Simulation summary

crystal  case  method  remark  E_int at R = 0.125 Å [eV]  E_int at R = 0.15 Å [eV]  E_int at R = 0.2 Å [eV]  E_int at R = 0.25 Å [eV]  E_int at R = 0.3 Å [eV]  E_int at R = 0.35 Å [eV]
isolated F⁰–Co⁰ atom pair  lowest potential curve found, separated-atom asymptote set to zero  scalar-relativistic CCSD(T)  not checked against measurements  11666.9  8421.2  4771.4  2963.8  1982.0  1385.0